Computed values

SrCa$_{2}$Au (space group Pnma, orthorhombic)
functional: PET-MAD-S 1.6 (machine-learned potential)
remark: without LO-TO splitting
ω$_{max}$(Γ): 180 1/cm

Li$_{2}$BrI (space group I$\bar{4}$2d, tetragonal)
functional: GGA-PBEsol
remark: without LO-TO splitting
ω$_{max}$(Γ): 359 1/cm

Pb$_{3}$Sn$_{2}$S$_{2}$Te$_{3}$(010) (space group Cm, monoclinic), slab thickness = 8.7 Å
functional: TASK
electron affinity: 2.99 eV

BaPd2Au (space group R-3m), (10-10) surface, 5.3 Å film
functional: MS-B86bl
remark: doubtful: it includes the strain energy of another functional's geometry
E$_{surf}$: 0.93 J/m2

Hf2ZrSnS8 (space group Pm), sheet, 1 layer
functional: vdW-DF-C09
electron affinity: 5.77 eV

NdOI (space group P4/nmm, tetragonal)
functional: mBEEF
net magnetization: 1.00 μB per atom

pyrite-type SiN$_{2}$(110), slab thickness = 4.7 Å
functional: BEEF-vdW
remark: doubtful: it includes the strain energy of another functional's geometry
E$_{surf}$: 4.43 J/m2

Cd$_{4}$Hg$_{2}$Se$_{5}$Te (space group Cm, monoclinic), neutral Cd-site vacancy (site 2 of 4), calculated in a cell of 36 atoms
functional: HSE06 hybrid DFT
remark: doubtful: the run may have ended in a false, metastable or unconverged electronic or spin state
calculated largest eigenvalue gap in the neighborhood of the Fermi level: 0.887 eV
calculated gap between the highest occupied and lowest unoccupied levels: 0.000 eV